Simulation summary

At the PBEsol (partly with r²SCAN force constants) + T-matrix and Boltzmann transport level, Na on Al's site in zinc-blende AlP (space group F-43m) (charge -2, no free-carrier scattering, 1e20 defects/cm³) (remark: the same calculation in r2SCAN missed its lab check on dopants that give free carriers; the defect's scattering is probably a little low) shows a lattice thermal conductivity κ_L at 300 K including only the force-constant perturbation of the defect of 37.5 W/m-K.
At the r2SCAN meta-GGA level, lithium metatantalate (LiTaO3) (space group R3c, #161) (LiNbO3 structure, sheared on the (01-12) plane in the [0-111] direction, all other stresses zero) (remark: on a k-mesh that may miss the band edges) shows a calculated E_g at 17.5% strain in shear of 4.17 eV, a calculated E_g at 19.2% strain in shear of 4.19 eV and a calculated E_g at 21% strain in shear of 4.18 eV.
At the HSE06 hybrid DFT level, H at an interstitial site in amorphous Ga-Zn oxide (Ga:Zn = 1:5 at. ratio) (remark: a learned potential made the glass; not checked against measurements; some of its traps are shallow in r2SCAN, and may ionise in a larger cell) shows a standard deviation across sites of the energy of a hydroxyl next to two trapped electrons relative to the hydride in charge state -1 of 0.26 eV.
At the RPBE on r²SCAN+rVV10 geometries level, the Al(111)/wz-Al0.67Sc0.33N(0001)/Al(111) heterostructure under short-circuit conditions (8 cation planes thick, ordered alloy with zigzag chains of the rarer cation, fcc Al strained to fit the film, abrupt single-domain model, with 1 N added for each outermost cation at its top interface, at the bottom electrode) (remark: the same calculation in r2SCAN+rVV10 missed its lab check; an electrode reconstructed; a band edge is near the Fermi level in r2SCAN+rVV10, so carriers may spill into the film; includes any change in the interface's bonding) shows an electron barrier change ΔΦ_n upon polarization switching (away from the electrode minus toward it) of -0.27 eV.
According to ωB97X-D3(BJ), the gas-phase ligand exchange TiI4 + Si2H6 → TiHI3 + SiH3SiH2I has an activation entropy at 298 K and 1 bar relative to the separated reactants on the singlet surface of -161.1 J/(mol K) and a ZPE contribution to ΔH‡ relative to the separated reactants on the singlet surface of 6.3 kJ/mol.
At the HSE06 on r²SCAN geometries level, an In atom (with a share of the trapped electrons; neighbours O at 2.06, 2.13, 2.29 and 2.40 Å; nearest metal In at 2.76 Å; 2.03 Å from the defect) at an O vacancy (charge 0; the missing O was bonded to 4 In; nearest metals In at 2.0 Å, In at 2.1 Å, In at 2.5 Å, In at 2.5 Å and Ga at 3.5 Å) in amorphous InGaZnO4 of low density (5.53 g/cm³) (remark: such values missed their lab check, which had only other elements; a learned potential made the glass; the sign means little, as η is near 1) shows an indium-115 quadrupolar coupling C_Q of -282 MHz and an EFG tensor asymmetry of 0.99.
At the CCSD(T)//ωB97X-D3(BJ) level, gaseous AsOBr (name: bromooxoarsenic) (remark: not checked against measurements) shows an ionization energy without geometry relaxation of 10.68 eV, an adiabatic ionisation potential (AIP) of 10.57 eV, an EA_vert of 1.44 eV, an EA_ad of 1.77 eV and an anion vertical detachment energy of 1.92 eV.
At the r2SCAN meta-GGA level, ZrO2:Gd (Pca2₁, 6.25% cation-site substitution, 1.56% of O sites vacant for charge balance) ((001) thin film, in-plane biaxial strain -1%, one Zr30Gd2O63 quasirandom supercell, homogeneous ferroelectric switching along the Pbcm path in which O²⁻ penetrates the cation planes) (remark: the same calculation in r2SCAN+rVV10 missed its lab check; real films switch at far lower fields) shows a forward intrinsic coercive field (maximum-slope estimate from the switching path) of 17.1 MV/cm and a theoretical intrinsic coercivity from the steepest slope of the polarization-reversal path, backward of 15.7 MV/cm.